DFT results

compound; system; method; remark; result
chlorine-covered silicon (001)-2×1 surface containing rebonded SB steps; reaction H(g) + Cl* → HCl(g) (abstraction by a radical) at a surface Si atom that is rebonded to a step, surface cell area 4.73 nm²; r2SCAN+rVV10; -; "zero-point correction to Ea from the adsorbed state 0.00 eV; ZPE correction to the transition state energy, referenced to the separated reactants 0.02 eV; change in zero-point energy on adsorption, before reaction 0.02 eV; ΔZPE of reaction (separated reactants → separated products) 0.14 eV"
α-cristobalite SiO2(101) surface with a single-silanol density of 4.9 nm⁻²; "reaction O-AlMeCl* + H2O + H2O → O-AlCl(OH)* + CH4 + H2O (co-reactant's ligand exchange; following O-H* + AlMe2Cl → O-AlMeCl* + CH4; the grafted Al is bonded to one O and one OH of the surface), surface cell area 1.63 nm²"; r2SCAN+rVV10; -; "zero-point correction to Ea from the adsorbed state -0.09 eV; ZPE correction to the transition state energy, referenced to the separated reactants 0.11 eV; zero-point correction to the co-adsorption energy of both molecules before reaction 0.21 eV; ΔZPE of reaction (separated reactants → separated products) 0.05 eV"
otherwise bare Si(001)-2×1 with one C atom in the nearest like top site that isn't bonded to the site; reaction H* + H* → H2(g) (recombinative desorption) at neighbouring atoms of two dimers in one row (Si-H and Si-H), surface cell area 2.36 nm²; r2SCAN+rVV10; a bare dimer is flat rather than buckled in some state; zero-point energy correction to the activation energy -0.10 eV
W(110) with a terrace F density of 8.0 per nm²; etch step *WO2 + *F → WO2F(g) (the W is an adatom, and takes F from the terrace), surface unit cell of 1.13 nm²; r2SCAN+rVV10; -; ZPE correction to the activation energy -0.02 eV
unpassivated Ru(0001) surface; reaction RuCp2 → C10H9Ru* + H* (dissociative adsorption), surface cell area 1.01 nm²; r2SCAN+rVV10; -; "zero-point correction to Ea from the adsorbed state -0.18 eV; ZPE correction to the transition state energy, referenced to the separated reactants -0.23 eV; change in zero-point energy on adsorption, before reaction -0.06 eV; ΔZPE of reaction (separated reactants → product) -0.20 eV"
aminated monoclinic HfO2(001) with bridging NH2 and OH densities of 3.8 and 3.8 nm⁻²; etch step *Hf + *NH2 + HF(g) + NH3(g) → *Hf-F + NH3(g) + NH3(g) (HF turning NH2 into NH3, with NH3 as the proton's relay), surface unit cell of 1.06 nm²; r2SCAN+rVV10; the surface is metastable, as it has a lower form; "zero-point vibrational energy correction to the barrier from the adsorbed state 0.01 eV; ZPE correction to the transition-state energy (vs. separated reactants) 0.17 eV; zero-point contribution to E_coads of both molecules before reaction 0.16 eV; ΔZPE of reaction (separated reactants → separated products) 0.00 eV"
H-covered Si(001)-2×1; "reaction GaCl3(g) + H* → GaCl2* + HCl(g) (exchange with a surface group; the two bonds swap partners) at a surface Ge atom next to Ge, surface cell area 2.36 nm²"; r2SCAN+rVV10; -; "zero-point correction to Ea from the adsorbed state -0.09 eV; ZPE correction to the transition state energy, referenced to the separated reactants -0.08 eV; change in zero-point energy on adsorption, before reaction 0.01 eV; ΔZPE of reaction (separated reactants → separated products) -0.04 eV"
hydroxylated (111) surface of bixbyite-type In2O3, bearing 3.4 bridging OH groups per square nanometre; reaction O-H* + In(acac)3 → O-In(acac)2* + Hacac (first ligand exchange), surface cell area 1.78 nm²; r2SCAN+rVV10; crowded by its periodic images; "zero-point correction to Ea from the adsorbed state -0.01 eV; ZPE correction to the transition state energy, referenced to the separated reactants 0.03 eV"
pristine rutile TiO2(110); ligand transfer O* + SO2Cl2 → O-SO2Cl* + Cl*, which hands Cl to a top Ti atom (originally bonded to 5 O), surface unit cell of 1.15 nm²; r2SCAN+rVV10; sensitive to the slab's thickness; "zero-point vibrational energy correction to the barrier from the adsorbed state -0.05 eV; ZPE correction to the transition-state energy (vs. separated reactants) -0.02 eV; ZPVE correction to the adsorption energy before reaction 0.03 eV; ΔZPE of reaction (separated reactants → product) 0.05 eV"
hydroxylated rutile SnO2(110), with 4.7 terminal OH and 4.7 bridging OH per nm²; reaction OH* + MeSO3H → O3SMe* + H2O (surface group's replacement), 1.29 nm² cell; r2SCAN+rVV10; sensitive to the slab's thickness; "zero-point correction to the activation barrier (from an intermediate) 0.02 eV; ZPE correction to the transition state energy, referenced to the separated reactants 0.06 eV; change in zero-point energy on adsorption, before reaction 0.02 eV; ΔZPE of reaction (separated reactants → separated products) -0.05 eV"
β-Si3N4(0001) with 6.0 NH2 and 6.0 NH per nm²; etch step (*N)2(*NH)SiCl + HF(g) → (*N)2SiClF···*NH2 (HF adding across the Si-N back bond (to *NH)), 1.50 nm² cell; r2SCAN+rVV10; -; "ZPE(TS) − ZPE(adsorbed reactant) 0.03 eV; zero-point energy correction to the TS energy with respect to the isolated reactants 0.08 eV; change in zero-point energy upon adsorption, before reaction 0.05 eV; ΔZPE of reaction, from isolated reactants to product 0.14 eV"
unpassivated Al(111) surface; "reaction Cl* + SiMe3* → SiMe3Cl (ligand's removal by a reducing agent's fragment; following SiMe3Cl → SiMe3* + Cl*; the grafted Si is bonded to one Al of the surface), surface cell area 1.10 nm²"; r2SCAN+rVV10; -; "zero-point energy correction to the activation energy 0.01 eV; zero-point energy correction to the reaction energy to the separated products 0.01 eV"
Cl-covered Ge(001)-2×1; "reaction SiH4(g) + Cl* → SiH3* + HCl(g) (exchange with a surface group; the two bonds swap partners) at a surface Ge atom, surface cell area 2.56 nm²"; r2SCAN+rVV10; -; "zero-point correction to Ea from the adsorbed state -0.07 eV; ZPE correction to the transition state energy, referenced to the separated reactants -0.02 eV; change in zero-point energy on adsorption, before reaction 0.05 eV; ΔZPE of reaction (separated reactants → separated products) -0.01 eV"
clean Si0.75Ge0.25(001)-(2×1) strained to Si (−1.0%); reaction SiH3CH3(g) → SiH2CH3* + H* (dissociative adsorption) at the two atoms of one dimer (bare Ge and bare Ge), surface cell area 2.36 nm²; r2SCAN+rVV10; one random arrangement of the alloy; "zero-point correction to Ea from the adsorbed state -0.04 eV; ZPE correction to the transition state energy, referenced to the separated reactants -0.02 eV; change in zero-point energy on adsorption, before reaction 0.02 eV; ΔZPE of reaction (separated reactants → product) 0.03 eV"
GaAs(110), with one OH on each top Ga and one H on each top As; "etch step *Ga + *AsH2 + HCl(g) → *Ga-Cl + AsH3(g) (HCl turning AsH2 into AsH3; once the site has reacted with 1 HCl), 1.35 nm² cell"; r2SCAN+rVV10; "other bonds change too; the saddle covers only a later part of the step; the surface is metastable, as it has a lower form"; zero-point vibrational energy correction to the barrier from the adsorbed state 0.00 eV